| compound | symmetry | case | functional | remark | result |
|---|---|---|---|---|---|
| TaNbP2 | Cm | neutral Ta vacancy (site 1 of 3), 36-atom cell | r2SCAN | - | average DOS within approximately ±0.4 eV of the Fermi level 0.352 states/eV per atom |
| monoclinic W3MoSi8 (tungsten molybdenum silicide) | P2/m | Ge_Si center (site 4 of 4), site fraction 1/16 | PBEsol | - | average DOS within approximately ±0.4 eV of the Fermi level 0.136 states/eV per atom |
| orthorhombic Ni-Cu-Al compound Ni5CuAl6 | Cmmm | - | r²SCAN+rVV10 | - | average DOS within approximately ±0.4 eV of the Fermi level 0.334 states/eV per atom |
| orthorhombic CoNi3Si2 (cobalt nickel silicide) | Pmc2_1 | Ge_Si center (next to 4 Co and 6 Ni), site fraction 1/8 | PBEsol | - | average DOS within approximately ±0.4 eV of the Fermi level 0.532 states/eV per atom |
| Hf3TaTi4Si8 | Pm | neutral Hf-on-Ti antisite (site 3 of 4), 32-atom cell | RPBE | - | average DOS within approximately ±0.4 eV of the Fermi level 0.382 states/eV per atom |
| Ge2SiC | Cm | neutral Ge vacancy (next to 4 Ge), 32-atom cell | PBEsol | - | average DOS within approximately ±0.4 eV of the Fermi level 0.098 states/eV per atom |
| monoclinic Hf3CN2 | P2_1/m | - | PBEsol | - | average DOS within approximately ±0.4 eV of the Fermi level 0.254 states/eV per atom |
| MnP-type NiGe | - | (010) slab, 8.7 Å thick layer | PBE | - | average DOS within approximately ±0.4 eV of the Fermi level 0.545 states/eV per atom |
| Sn | P63/mmc | - | revPBE | - | average DOS within approximately ±0.4 eV of the Fermi level 0.110 states/eV per atom |
| NaBi | P4/mmm | - | PBEsol | - | average DOS within approximately ±0.4 eV of the Fermi level 0.370 states/eV per atom |
| cubic Rh2As (rhodium arsenide) | Fm-3m | neutral Rh_i center, 24-atom simulation cell | PBEsol | - | average DOS within approximately ±0.4 eV of the Fermi level 0.400 states/eV per atom |
| romarchite (SnO) | - | - | LDA | - | average DOS within approximately ±0.4 eV of the Fermi level 0.068 states/eV per atom; G_VRH 31.65 GPa; Young's modulus (Voigt–Reuss–Hill average) 77.67 GPa; elastic stiffness constant C11 108.8 GPa; elastic stiffness constant C12 91.33 GPa; elastic stiffness constant C13 14.60 GPa |
| cubic Ti-Ni compound TiNi5 | F-43m | neutral V_Ni center (6-fold site), 24-atom simulation cell | r2SCAN | doubtful | average DOS within approximately ±0.4 eV of the Fermi level 1.118 states/eV per atom |
| rutile CrO2 | - | neutral O_i center, 24-atom simulation cell | PBEsol | - | average DOS within approximately ±0.4 eV of the Fermi level 0.334 states/eV per atom; degree of spin polarisation around EF 95.82 %; M_tot per cell 16 μ_B; max. atomic spin moment ms 1.751 μ_B |
| rhombohedral Mo2Si3C5 | R3m | In_Si center (site 3 of 3), site fraction 1/12 | r2SCAN | - | average DOS within approximately ±0.4 eV of the Fermi level 0.322 states/eV per atom |
| Au2In3Sn | R3m | - | PBE+D3 | - | average DOS within approximately ±0.4 eV of the Fermi level 0.351 states/eV per atom |
| Mg2YLu3 | C2 | - | r²SCAN+rVV10 | - | average DOS within approximately ±0.4 eV of the Fermi level 1.198 states/eV per atom |
| trigonal GeSi4C | P3m1 | - | LDA | - | average DOS within approximately ±0.4 eV of the Fermi level 0.070 states/eV per atom |
| hexagonal Zr-Cu-Sn compound Zr5CuSn3 | P6_3/mcm | - | LDA | - | average DOS within approximately ±0.4 eV of the Fermi level 0.789 states/eV per atom |
| tetragonal Zr3NbN4 (zirconium niobium nitride) | I4/mmm | - | SCAN | - | average DOS within approximately ±0.4 eV of the Fermi level 0.393 states/eV per atom |
| orthorhombic Ti3TaSi3Ge | Pmm2 | Ga_Ge center, site fraction 1/4 | r²SCAN+rVV10 | - | average DOS within approximately ±0.4 eV of the Fermi level 0.531 states/eV per atom |
| hexagonal WNbS2Te2 | P-6m2 | Re_W center, site fraction 1/4 | LAK | doubtful: the cells may differ in a second way, such as a distortion that only some of them made, so their differences needn't come from the stated change | average DOS within approximately ±0.4 eV of the Fermi level 0.533 states/eV per atom |
| tetragonal Sc2PBr3 | P4/mmm | S_P center, site fraction 1/4 | PBE | - | average DOS within approximately ±0.4 eV of the Fermi level 0.281 states/eV per atom |
| trigonal Mo3TiCN3 | P3m1 | B_N center (site 2 of 6), 16.7% B-doped | r2SCAN | - | average DOS within approximately ±0.4 eV of the Fermi level 0.454 states/eV per atom |
| hexagonal MoTi2CN2 | P-6m2 | - | TPSS | - | average DOS within approximately ±0.4 eV of the Fermi level 0.560 states/eV per atom |
| monoclinic MoNbGe2Si2 | Pm | In_Ge center (next to 1 Ge, 4 Mo, 1 Nb and 4 Si), 25% In-doped | rSCAN | - | average DOS within approximately ±0.4 eV of the Fermi level 0.463 states/eV per atom |
| TaMoC2 | P-6m2 | Nb substituting for Ta, 11.1% Nb | PBEsol | - | average DOS within approximately ±0.4 eV of the Fermi level 0.512 states/eV per atom |
| monoclinic Fe-Co-Ni compound Fe8CoNi7 | P2/m | Cu_Ni center (site 4 of 5), 14.3% Cu-doped | PBEsol | - | average DOS within approximately ±0.4 eV of the Fermi level 0.860 states/eV per atom; degree of spin polarisation around EF -27.60 %; M_tot per cell 25.24 μ_B; max. atomic spin moment ms 2.539 μ_B |
| tetragonal CaAg2P2 (calcium silver phosphide) | I4/mmm | - | PBE | - | average DOS within approximately ±0.4 eV of the Fermi level 0.326 states/eV per atom |
| cubic ReO3 | Pm-3m | - | PBE | doubtful: the k-mesh, or the interpolation on it, may be too coarse | average DOS within approximately ±0.4 eV of the Fermi level 0.260 states/eV per atom |
| hexagonal Cu-Ga-Sn compound Cu6GaSn | P-6m2 | - | WC | - | average DOS within approximately ±0.4 eV of the Fermi level 0.273 states/eV per atom |
| orthorhombic HfTi3Si8 (hafnium titanium silicide) | Amm2 | neutral V_Si center (next to 2 Hf, 4 Si and 2 Ti), 36-atom simulation cell | r²SCAN+rVV10 | - | average DOS within approximately ±0.4 eV of the Fermi level 0.276 states/eV per atom |